[r²SCAN+rVV10//rev-vdW-DF2] reaction RuCp2* → Ru(cyclo[CCHCHCHCH])(Cp)* + H* on Ru(0001) precovered with 5.0 O per nm², simulation cell of 1.59 nm² in the surface plane (remark: the same calculation in rev-vdW-DF2 missed its lab check on clean surfaces' barriers; any barrier to entering the layer is left out): ETS relative to the gas-phase reactant = -1.00 eV
[RPBE//rev-vdW-DF2] elementary step SiHF₃* + * → SiHF₂* + F* on Mo(111) (remark: it probably has a faster way to split; the saddle is mainly another motion than the bond's breaking): ETS relative to the gas-phase reactant = 0.43 eV